Fe$_{8}$Co$_{7}$Pt intermetallic [No. 123] by SevenNet-l3i5 (machine-learned potential) -> enthalpy of formation -0.09 eV atom⁻¹